Simulation summary

1. elementary step SiCl2F2* → SiClF2* + Cl* on the Si-terminated ZrSi2(021) surface, axes c < a < b: RPBE//rev-vdW-DF2 (remark: not checked against measurements) reaction energy (each species adsorbed separately) -1.02 eV
2. F-covered Si(110) with one adatom bound to each topmost Si, etch step (*Si)(*SiF)SiF2 + F2(g) → (*SiF)SiF3 + *SiF (F2 breaking the Si-Si back bond; once the site has reacted with 1 F2), in-plane cell area of 1.25 nm²: RPBE//r2SCAN+rVV10 (remark: not checked against measurements) reaction energy (from the separated reactants to the product) -7.98 eV
3. fluorinated cubic bixbyite Y2O3(111) (bridging F: 3.1 nm⁻²), etch step *YF + HCl(g) → *YF-Cl + H (on 1 O), where Cl is shared with Y and Y (HCl splitting its H-Cl bond), at a site with one Y that starts bonded to O at 2.21, O at 2.27, O at 2.30, O at 2.32, O at 2.34 and F at 2.40 Å, 1.94 nm² cell: HSE06-D3(BJ)//r2SCAN+rVV10 (remark: not checked against measurements) reaction energy (from the separated reactants to the product) -2.00 eV
4. H loss from CH3CH* to give CH2CH* and H* on the Si-terminated (210) facet of HfSi (axis convention b < c < a): RPBE//rev-vdW-DF2 (remark: not checked against measurements) reaction energy (each species adsorbed separately) 0.48 eV
5. reaction Ru(PhEt)(chd)* → Ru(PhEt)* + chd* on Ru(10-11), PhEt: ethylbenzene, chd: 1,3-cyclohexadiene: RPBE//rev-vdW-DF2 (remark: this method puts whole depositions too far uphill; an adsorbed state has a lower form, perhaps behind a barrier) reaction energy (each species adsorbed separately) -2.20 eV
6. dissociation of H from adsorbed BH2OC(CF3)(CHC(CF3)(O)), leaving BHOC(CF3)(CHC(CF3)(O))* with H* also adsorbed, at Ir(100): r2SCAN+rVV10//rev-vdW-DF2 (remark: not checked against measurements; a lower, chelated state may have been missed) reaction energy (each species adsorbed separately) -1.53 eV
7. the reaction Al(CH3CH(CH2)CH3)3Cl* + RuCl(CO)3* → Al(CH3CH(CH2)CH3)2Cl* + Ru(CH3CH(CH2)CH3)Cl(CO)3* on Al/Ru-terminated RuAl(110): r2SCAN+rVV10//rev-vdW-DF2 (remark: this method puts whole depositions too far uphill; a ligand is bound by another atom than usual; the slab's lower magnetic state isn't used) reaction energy (each species adsorbed separately) -1.21 eV
8. surface reaction AlH(CH3)Cl* → AlH(CH3)* + Cl* over η2-CuAl(001) (Al/Cu termination, b < c < a setting): r2SCAN+rVV10//rev-vdW-DF2 (remark: this method puts whole depositions too far uphill) reaction energy (each species adsorbed separately) 0.19 eV
9. α-AlF3(01-12) at its fivefold site, ligand transfer F* + AlCl(CH3)2 → Cl* + AlF(CH3)2, which hands Cl to a top Al atom (originally bonded to 5 F), 1.92 nm² cell: rev-vdW-DF2//r2SCAN+rVV10 (remark: not checked against measurements; the ligand ends on another atom) reaction energy (from the most strongly bound state found to the separated products) 2.55 eV
10. reaction Ta((CH3)3CN)(N(CH3)2)2(NH)* + H* → Ta((CH3)3CN)(N(CH3)2)(NH)* + HN(CH3)2* on N-terminated ε-TaN(10-11): rev-vdW-DF2 (remark: this method puts whole depositions too far uphill) reaction energy (each species adsorbed separately) -0.42 eV
11. amorphous As2Se3, reaction Se-Se + H2O → Se-OH + H-Se of one molecule with one Se-Se bond, at one 2.37 Å bond picked as typical, with the attacked Se bonded to 1 Se and 1 As, and the leaving Se to 1 Se and 1 As at an angle of 101° to the bond: r2SCAN+rVV10 (remark: this method missed its lab check on reaction energies; a learned potential made the glass) reaction energy (from the free gas and the empty glass, negative if favourable) 1.10 eV
12. otherwise clean Si0.5Ge0.5(001)-2×1, strained to the lattice of Si (−2.0%), reaction SbH* → Sb* + H* (decomposition of an adsorbed fragment; the group's H moves to a surface Si atom that is two bonds from its site) bridging the two atoms of one dimer (Si and Si), 2.36 nm² cell: HSE06-D3(BJ)//r2SCAN+rVV10 (remark: not checked against measurements; one random arrangement of the alloy) reaction energy -0.12 eV, reaction energy (to the product, at the best site found) -0.26 eV
13. the reaction Ni(dmap)2* + H* → Ni(dmap)* + Hdmap* on Al-terminated NiAl(100), Hdmap: 1-dimethylamino-2-propanol, dmap: 1-dimethylamino-2-propoxide: rev-vdW-DF2 (remark: this method puts whole depositions too far uphill; a bond is so stretched that an adsorbate may be little more than its pieces) reaction energy (each species adsorbed separately) 0.80 eV
14. step in which adsorbed cyclo[CH(SiH)CHCHCHCH] gives up H to the Si/Ti-terminated TiSi2(131) surface of the C54 phase (axes a < b < c), leaving cyclo[CH(Si)CHCHCHCH]*: RPBE//rev-vdW-DF2 (remark: not checked against measurements) reaction energy (each species adsorbed separately) -0.02 eV
15. GaN(0001) with NH2 (θ = 0.75) and NH3 (θ = 0.25) coadsorbed on separate surface Ga atoms, etch step *Ga + *NH2 + HF(g) + HF(g) → *Ga-F + HF(g) + NH3(g) (HF turning NH2 into NH3, with a second HF as the proton's relay), cell area 1.05 nm²: r2SCAN+rVV10 (remark: not checked against measurements; the polar slab has an unscreened field) reaction energy (from the separated reactants to the separated products) -1.29 eV, reaction energy (from the separated reactants to the separated products, at the best site found) -1.29 eV, reaction energy (from the separated reactants to the adsorbed products, before desorption) -0.74 eV
16. cleavage of SiCl4* into SiCl3* + Cl* on a δ-Ni2Si(100) slab (cell axes b < a < c) terminated by Ni and pre-covered by 13.4 Si per nm², A = 1.05 nm²: optB88-vdW//rev-vdW-DF2 (remark: not checked against measurements; the surface itself rearranges) reaction energy (each species adsorbed separately) -1.43 eV
17. amorphous Si2N2O surface with 1.7 NH2/nm², 3.4 OH/nm² and 3.4 NH/nm², etch step (*NH)(*O)SiF2 + HF(g) → (*NH)SiF3 + *OH (HF breaking the Si-O back bond; once the site has reacted with 1 HF), at the Si (initially F 1.58/1.60 Å, O 1.62 Å, N 1.68 Å) where the 1.62 Å bond breaks, 1.18 nm² cell area: r2SCAN+rVV10 (remark: not checked against measurements; its edge-sharing tetrahedra may be unusually reactive; one patch of a glass that a learned potential made; one site of one small amorphous model; the surface is metastable, as it has a lower form) reaction energy (from the separated reactants to the product) -0.23 eV
18. the reaction Si3H8* + F* → SiH3SiH2SiH2* + HF* on Si-terminated IrSi(011) (axes b < a < c) precovered with 5.1 F per nm², 1.57 nm² cell: optB88-vdW//rev-vdW-DF2 (remark: not checked against measurements; an adsorbed state may be short-lived; it may split as it lands; the surface itself rearranges; the layer rearranges into a higher form than its reference, and a lower one may exist) reaction energy (each species adsorbed separately) -0.63 eV
19. the reaction Al(N(CH3)3)* → Al* + N(CH3)3* on Al-terminated Ni2Al3(10-11): rev-vdW-DF2 (remark: this method puts whole depositions too far uphill) reaction energy (each species adsorbed separately) -0.09 eV
20. otherwise H-covered Ge(110), reaction Cl* + H* → HCl(g) (recombinative desorption) at two top atoms that face each other across a trough (Ge-Cl and Ge-H), 1.36 nm² cell: r2SCAN+rVV10 (remark: not checked against measurements) reaction energy (to the separated products) 2.39 eV
21. reaction Hf(HN(CH3)2)CpN* → HfCpN* + HN(CH3)2* on Hf/N-terminated HfN(100): RPBE//rev-vdW-DF2 (remark: this method puts whole depositions too far uphill) reaction energy (each species adsorbed separately) -0.19 eV
22. the reaction Ti(CH3)Cl3* + SiI3* → Ti(CH3)Cl2* + SiClI3* on Si/Ti-terminated Ti5Si3(0001): r2SCAN+rVV10//rev-vdW-DF2 (remark: this method puts whole depositions too far uphill; run without spin, with rev-vdW-DF2's change with spin added; the program warned about an electronic state; an adsorbed state has a lower form, perhaps behind a barrier; a pose with a barely broken bond is lower) reaction energy (each species adsorbed separately) 1.79 eV
23. organosilicate glass (SiCOH) with one methyl group to three Si (modelled as Si30C10O55H30), reaction Si-CH3 + HBr → Si-Br + CH4 of one molecule with one Si-CH3 bond, at one 1.83 Å bond picked for a low transition state, with the attacked Si bonded to 3 O and 1 C, and the leaving C to 3 H and 1 Si at angles of 110°, 110° and 112° to the bond: PBE0-D3(BJ) on r2SCAN+rVV10 geometries (remark: the same calculation in r2SCAN+rVV10 missed its lab check on reaction energies; the glass is a bond-switching model) reaction energy (from the free gas and the empty glass, with the by-product removed to the gas, negative if favourable) -0.91 eV
24. surface reaction cyclo[CH2CH2CH2CHCH2CH2CHCH](ads) → cod(ads) + H(ads) on Pt(111), cod: 1,5-cyclooctadiene: RPBE//rev-vdW-DF2 (remark: not checked against measurements) reaction energy (each species adsorbed separately) 0.13 eV